DFT results

With N12, we obtain for nitrogen incorporated on the oxygen sublattice (4-fold site) in rhombohedral Zr$_{2}$BiNaO$_{6}$ (R3, No. 146) (1 in every 18 substituted) a substitution energy of 5.3 eV.
Calculations on aluminum incorporated on the palladium sublattice in CsCl-type InPd (1 in every 16 substituted) with PET-OMat-S (machine-learned potential) yield a substitution energy of 1.5 eV.
Calculations on As substituting for Te (site 2 of 2) in W2S2SeTe (P3m1) (1 in 6) with HSE06 (remark: doubtful: it includes the strain energy of another functional's geometry) yield a substitution energy of 0.2 eV.
Calculations on S substituting for As (site 4 of 6) in InAl4BAs6 (P3m1) (1 in 24) with GGA-PBEsol (remark: doubtful) yield a substitution energy of -0.1 eV.
Calculations on copper incorporated on the silver sublattice (6-fold site) in orthorhombic disilver sulfide (Cmcm, No. 63) (1 in every 16 substituted) with GGA-PBEsol yield a substitution energy of -0.1 eV.
With r2SCAN+SOC, we obtain for chlorine incorporated on the boron sublattice in monoclinic AlTaB (C2/c, No. 15) (1 in every 10 substituted) (remark: doubtful: it includes the strain energy of another functional's geometry) a substitution energy of 6.3 eV.
Calculations on bismuth incorporated on the tin sublattice in hexagonal Sn$_{3}$Ti$_{5}$ (P6$_{3}$/mcm, No. 193) (1 in every 12 substituted) with r2SCAN+SOC (remark: doubtful: it includes the strain energy of another functional's geometry) yield a substitution energy of 0.7 eV.
Calculations on tin incorporated on the indium sublattice in rhombohedral AISe (R$\bar{3}$m, No. 166) (1 in every 7 substituted) with GGA-PBEsol yield a substitution energy of 0.0 eV.
With GGA-PBEsol, we obtain for tellurium incorporated on the phosphorus sublattice in tetragonal In$_{3}$AgP$_{2}$Se$_{2}$ (P$\bar{4}$m2, No. 115) (1 in every 8 substituted) a substitution energy of 0.6 eV.
With PET-OMAD-S (machine-learned potential), we obtain for silicon incorporated on the aluminum sublattice in tetragonal AlPd$_{9}$Ti$_{2}$ (P4/mmm, No. 123) (1 in every 4 substituted) a substitution energy of 0.8 eV.
Calculations on titanium incorporated on the hafnium sublattice in monoclinic NiNbHfGe$_{2}$ (C2/m, No. 12) (1 in every 6 substituted) with r²SCAN yield a substitution energy of 0.3 eV.
Calculations on gold incorporated on the copper sublattice (6-fold site) in rhombohedral Cu$_{3}$Ni$_{3}$S$_{8}$ (R$\bar{3}$m, No. 166) (1 in every 6 substituted) with WC (remark: doubtful: it includes the strain energy of another functional's geometry) yield a substitution energy of 0.7 eV.